Y2Sc3InN6 in P2/m, neutral N vacancy (next to 1 In, 3 Sc and 2 Y), 24-atom cell, from the pure elements by mBEEF (remark: doubtful: it includes the strain energy of another functional's geometry) => ΔE<sub>f</sub> 3.30 eV
Sr<sub>2</sub>CaAl<sub>9</sub> in R-3m, rhombohedral, neutral vacant Al site (site 3 of 3), 48 atoms per supercell, pure elements as reference by BLYP (remark: doubtful: it includes the strain energy of another functional's geometry) => ΔE<sub>f</sub> 0.53 eV